Cu2GeSe3 (Cmc21), (100) surface, 11.7 Å film
functional: r2SCAN
electron affinity: 4.27 eV

K2Sn3Te5 (C2/m), (100) surface, 20.4 Å film
functional: HSE06
electron affinity: 3.62 eV

tolovkite (IrSbS), (001) facet, slab thickness = 12.1 Å
functional: r2SCAN+rVV10
electron affinity: 4.57 eV

scandium(III) sulfide (Sc₂S₃) (P3̄m1), two-dimensional (2D) nanosheet, 3 monolayers
functional: rMS-RPBEl
electron affinity: 4.83 eV

calcium metagermanate perovskite (Pnma), (001) facet, slab thickness = 5.3 Å
functional: HISS
electron affinity: 1.85 eV

AlFeLa₂O₆ (I4/m), (100) facet, slab thickness = 10.8 Å
functional: WC
remark: not the ground state
electron affinity: 4.47 eV

ZnHfN2 (R-3m), (11-20) surface, 9.9 Å film
functional: HSE06
electron affinity: 2.26 eV

SnAg₂S₂Te (Cmc2₁), (100) facet, slab thickness = 12.3 Å
functional: HSE06
electron affinity: 3.94 eV

VCs₂F₄ (I4/mmm), (001) facet, slab thickness = 14.6 Å
functional: HSE06
remark: not the ground state
electron affinity: 0.38 eV

vanadium nitride (VN) (I4₁md), (110) facet, slab thickness = 5.6 Å
functional: r2SCAN
electron affinity: 3.04 eV

BiCa₄Te₂I (I4/mmm), (100) facet, slab thickness = 15.8 Å
functional: HSE06
electron affinity: 2.52 eV

hashemite (barium chromate), (100) facet, slab thickness = 13.5 Å
functional: PBEsol
electron affinity: 3.13 eV

SnCd₄Se₅ (I4/mmm), (100) facet, slab thickness = 8.1 Å
functional: HSE06
remark: doubtful: this k-mesh is coarse for a metal
electron affinity: 3.91 eV

Hg₄CdTe₅ (Imm2), (100) facet, slab thickness = 9.2 Å
functional: HSE06
remark: doubtful: the cells may differ in a second way, such as a distortion that only some of them made, so their differences needn't come from the stated change
electron affinity: 4.01 eV

GaIn₂As₃ (Cmc2₁), (100) facet, slab thickness = 4.1 Å
functional: r2SCAN+D3(BJ)
electron affinity: 3.40 eV

In4S2Se3Te (Pm), sheet, 2 layers
functional: HSE06+D3
remark: doubtful
electron affinity: 5.75 eV